Formula  System  Theory  Remark  Quadrupole interaction constant C_Q of the ⁷¹Ga nucleus [MHz]
InGaZnO₄ (amorphous)  Ga atom (bonded to 4 O at 1.83 to 1.92 Å), defect-free, melt-quenched sample 2  HSE06 on r2SCAN geometries  such values missed their lab check; a learned potential made the glass  29.2